First-principles data

SeTe2 [P1], -1% biaxial strain in the (001) plane by HSE06+D3 → calculated energy gap 1.09 eV
W3S5Se [P3m1] by optPBE-vdW → direction-averaged hole mass m_h (harmonic mean) 0.899 m_e
Sn2GeSiO8 [C2/m] by r2SCAN → cell volume per atom 10.2 Å³ per atom
BaCaAu2 [P4/mmm] by LDA+SOC (remark: doubtful) → avg. Fermi velocity v_F 4.508 10⁵ m/s
WC-type NbN, at 2.5 GPa by r2SCAN → relative change in volume ΔV/V_0 -0.749 %
In2AlBSb4 [Amm2] by PBEsol → cell volume per atom 28.6 Å³ per atom
CaCdSn2P4 [I-4] by MN15-L → m_e* 0.17 m_e
B2NP [P-4m2], at 4 GPa by r2SCAN → relative change in volume ΔV/V_0 -1.661 %
MgZrZn2 [P4/mmm] by SOGGA → cell volume per atom 17.2 Å³ per atom
HfTiN2O [I4mm] by SevenNet-0 (machine-learned potential) → cell volume per atom 15.9 Å³ per atom
CaPtSe6 [P-1] by r2SCAN (remark: without LO-TO splitting) → ω_max(Γ) 275 cm⁻¹
L12 AuNi3 by PBEsol+DMFT → max. long-lived d moment (PM state) 0.397 Bohr magnetons, max. d-shell μ_inst 1.028 Bohr magnetons, ratio of the quasiparticle effective mass to the band mass 2.709
Bi3AsTe6 [R3m] by rev-vdW-DF2 (remark: doubtful: the gap is so narrow that the bands may be inverted) → direction-averaged hole mass m_h (harmonic mean) 0.136 m_e
HgZn2SeTe2 [P3m1] by PBEsol+U → cell volume per atom 27.9 Å³ per atom
Cd3Nd [Fm-3m] by HSE06 (remark: not the ground state; doubtful: the run may have ended in a false, metastable or unconverged electronic or spin state) → electronic DOS in a window of about ±0.4 eV centered on the Fermi energy 1.143 states/eV per atom, spin polarization near E_F 64.88 %, maximum atom-resolved spin moment 3.696 Bohr magnetons
L12 Ni3Ge, -4.5% biaxial strain in the (111) plane, other dimensions held by r2SCAN → lowest q = 0 optical phonon frequency ν_opt (minus sign if imaginary) 190.6 cm⁻¹
wurtzite BP [P63mc], +1.5% biaxial strain in the (11-20) plane by DD-r2SCANH → calculated energy gap 1.75 eV; vs observed: unstrained BP (sphalerite): band gap = 2.1 eV (298 K, approximate)
HfPdCuGa [F-43m] by r2SCAN → formation energy -0.52 eV/atom
Tl3AsSe3 [R3m] by HSE03 → calculated energy gap 1.28 eV; vs observed: band gap = 1.3 eV
Sc3AlN4 [Pm-3m] by TASK (remark: doubtful: the differences between the cells may be largely numerical noise or rounding) → calculated energy gap 1.21 eV
MgCu2ZnGa2 [P-3m1], on the lattice of MgIr2ZnGa2 by BEEF-vdW → electronic DOS in a window of about ±0.2 eV centered on the Fermi energy 0.293 states/eV per atom
Sc4InAl [P-6m2] by BEEF-vdW → cell volume per atom 22.3 Å³ per atom
Zr4ZnInN2 [P-6m2] by LDA → electronic DOS in a window of about ±0.2 eV centered on the Fermi energy 0.364 states/eV per atom
Ba2Sc2AsP [Imma] by MACE-MPA-0 (machine-learned potential) → aggregate shear-wave velocity V_S 1.743 km/s, θ_D from the mean sound velocity 181.5 K